With vdW-DF-cx, we obtain for NbMo3S4Se4 in Pm, monoclinic an electronic DOS in a window of about ±0.4 eV centered on the Fermi energy of 0.243 states/eV per atom.
With DFT-PBE, we obtain for Ge11Sn3 in Cm an electronic DOS in a window of about ±0.4 eV centered on the Fermi energy of 0.061 states/eV per atom.